Simulation summary

Task: estimate the rev-vdW-DF2//r²SCAN+rVV10 result for the reaction [C4H9S]* + Ru(dmbd)(CO)3 → [C4H9S]Ru(dmbd)(CO)2* + CO (Ru(dmbd)(CO)3 = tricarbonyl(2,3-dimethylbutadiene)ruthenium) at a full inhibitor layer of butanethiol (bound by BuSH → C4H9S* + ½ H2; 5.6 per nm²) on TiN(100) (clean surface) (1.78 nm² surface unit cell) (remark: not checked against measurements; from a constrained structure, not a true saddle; the reference layer relaxed to a lower form).
Answer: ΔE‡ relative to the separated reactants 5.13 eV

Task: estimate the harmonic transition-state theory on RPBE//rev-vdW-DF2 result for the reaction of adsorbed Al(N(CH3)2)2 with adsorbed TiF4 to form adsorbed Al(N(CH3)2)2F and TiF3 on the Al-terminated (110) surface of γ-TiAl (remark: may include the slab's own magnetism).
Answer: log10 k_b (s⁻¹ per site, unit coverages) at 300 °C 10.9

Task: estimate the r²SCAN+rVV10 result for the reaction 1/2 H2(g) → H(surface) on H-adsorbed β-Ga2O3(010) (rearranged, initially bare, 10.2 atoms/nm²) (surface unit cell of 1.37 nm²) (remark: not checked against measurements; a rebuilt layer, which a real surface needn't reach).
Answer: ΔE_r averaged over coverage from 0 to this value -0.59 eV and incremental reaction energy, averaged from 7.3 per nm² up to this coverage -0.42 eV

Task: estimate the r²SCAN ΔSCF on r²SCAN+rVV10 geometries result for an F atom (bonded to C, and to Al of the surface) of intact adsorbed CH3F on amorphous Al2O3 with a surface OH density of 7.2 nm⁻² (0.90 nm⁻² coverage) (remark: not checked against measurements; one small patch, and a learned potential made the glass; the surface is metastable, as it has a lower form).
Answer: F 1s core-electron binding energy shift (ΔCEBE) relative to F bound to C in an isolated CH3F molecule 0.44 eV, F 1s BE shift, initial-state part (reference: F bonded to C in gas-phase CH3F) 1.93 eV and F 1s core-level shift minus its initial-state part, relative to F bonded to C in gas-phase CH3F -1.49 eV

Q: What does one-shot HSE06 on r²SCAN+rVV10 orbitals and geometries give for a (110)-cut slab of B1-AlN (Fm-3m) with 6 cationic layers and vacuum on both sides (no adsorbates) (remark: not checked against measurements; the k-mesh can miss a band edge)?
A: The E_vac − E_VBM averaged over both surfaces is 5.40 eV, the E_ea averaged over the two sides is 3.13 eV and the calculated electronic band gap (counting any surface states) is 2.26 eV.

Task: estimate the r²SCAN+rVV10//rev-vdW-DF2 result for the reaction C6H6* → cyclo[CCHCHCHCHCH]* + H* on Si-terminated C49-TiSi2(021) (axes a < c < b) (remark: not checked against measurements).
Answer: ΔE_rxn (species adsorbed separately) -0.51 eV

Q: What does transition-state theory on ωB97M-V//r²SCAN+rVV10 give for the etch step (*O)2SiF(OH) + HCl(g) → (*O)2SiClF + H2O(g) (HCl replacing OH) on amorphous SiO2 (4.1 OH/nm²) (1.45 nm² cell, Si site starting with one 1.59 Å bond to F and 1.59, 1.61 and 1.63 Å bonds to O) (remark: r2SCAN+rVV10 missed its lab check on barriers; one patch of a glass that a learned potential made; one site of one small amorphous model; the reference surface relaxed to a lower form; the surface is metastable, as it has a lower form)?
A: The log10 of the rate per empty site in s⁻¹ for gas-phase reactant at 1 Torr crossing the barrier at 25 °C is -7.7, the log10 of the rate per empty site in s⁻¹ for gas-phase reactant at 1 Torr crossing the barrier at 250 °C is -3.5, the log10 of the rate per empty site in s⁻¹ for gas-phase reactant at 1 Torr crossing the barrier at 600 °C is -1.3, the log10(k/s⁻¹) from the adsorbed state at 25 °C is -2.7, the log10(k/s⁻¹) from the adsorbed state at 250 °C is 3.3 and the log10(k/s⁻¹) from the adsorbed state at 600 °C is 6.5.

Q: What does r²SCAN+rVV10 give for free-standing monolayer 1H-MoS2 with a 21.8° tilt boundary of pentagons and heptagons, with S-S bonds (120-atom supercell of the sheet) (remark: the cell has a second, opposite boundary)?
A: The highest occupied level relative to vacuum is -5.43 eV and the ε_LUMO relative to E_vac is -5.31 eV.

Q: What does PBEsol + Boltzmann transport with a constant relaxation time give for cubic Laves phase Cr2Ti (r2SCAN-relaxed structure) (remark: the same calculation in r2SCAN missed its lab check on Hall coefficients for a constant mean free path; the mean Hall coefficient's sign depends on the scattering that is assumed)?
A: The ordinary R_H (295 K, B → 0) is 0.815 ×10⁻¹⁰ m³/C.

Q: What does RPBE give for atomic Br adsorbed on bare Ru(0001) (coverage 0.99 per nm²)?
A: The length of the shortest adsorbate-to-surface Br-Ru bond is 2.63 Å.

Q: What does HSE06 (partly with r²SCAN force constants) + T-matrix and Boltzmann transport give for carbon-site barium in 3C-SiC (space group F-43m) (defect charge +4, concentration 1e20 cm⁻³, carrier-phonon scattering not included) (remark: the same calculation in r2SCAN missed its lab check on dopants that give free carriers; from a small supercell, whose images affect the defect strongly)?
A: The average phonon-defect scattering rate at 2 THz due to the mass difference only is 1.8 ns⁻¹, the average phonon-defect scattering rate at 3 THz due to the mass difference only is 17 ns⁻¹, the average phonon-defect scattering rate at 4 THz due to the mass difference only is 160 ns⁻¹, the average phonon-defect scattering rate at 6 THz due to the mass difference only is 230 ns⁻¹, the average phonon-defect scattering rate at 8 THz due to the mass difference only is 76 ns⁻¹ and the average phonon-defect scattering rate at 12 THz due to the mass difference only is 75 ns⁻¹.

Task: estimate the PBEsol on rescaled RPBE geometries result for interstitial oxygen in Co (space group Fm-3m) (FM, p(H2O) = p(H2) = 1 bar, compound formation neglected) (remark: the same calculation in RPBE missed its lab check on heats of solution).
Answer: log₁₀ solubility of O (O/host atomic ratio) at 100 °C -29.5, log₁₀ solubility of O (O/host atomic ratio) at 400 °C -17.2 and log₁₀ solubility of O (O/host atomic ratio) at 800 °C -11.4